When tetragonal La₃Al₂O₇(001) surface (I4/mmm) is calculated with r²SCAN+rVV10, the surface energy is 1.1 J m⁻².

When monoclinic Cs₄Hg₃ZnGa₄Te₁₂(001) surface (C2/c) is calculated with r2SCAN, the surface energy is 0.1 J m⁻².

We ran r2SCAN on the (102) surface of CdGaAlSiAs4 (P-421m) and found that its surface energy is 0.7 J m⁻².

When cubic FePtSb₆(201) surface (Pn3̄) (spin-unpolarized) is calculated with r2SCAN (remark: may be polar), the surface energy is 1.0 J m⁻².